{"compound": "wz-Al₀.₆₇Sc₀.₃₃N:Mg,Si with 8.33% Mg and 8.33% Si as percentages of all cation sites", "system": "stress-free, one quasi-random Al24Sc16Si4Mg4N48 cell, uniform polarization reversal through the layered hexagonal structure", "method": "r2SCAN", "remark": "the same calculation in r2SCAN+rVV10 missed its lab check; real films switch at far lower fields", "intrinsic Ec from the steepest slope of the path (forward) [MV/cm]": 12.6, "intrinsic coercive field for backward switching, from the steepest slope of the energy path [MV/cm]": 13.7}
{"compound": "polar Pca2₁ phase of HfO₂ with 3.12 cat.% Ba and 6.25 cat.% Ta", "system": "stress-free, one quasi-random Hf29Ta2BaO64 cell, uniform polarization reversal with oxygen crossing the cation planes, through Pbcm", "method": "LDA", "remark": "the same calculation in r2SCAN+rVV10 missed its lab check; real films switch at far lower fields", "intrinsic Ec from the steepest slope of the path (forward) [MV/cm]": 19.0, "intrinsic coercive field for backward switching, from the steepest slope of the energy path [MV/cm]": 19.0}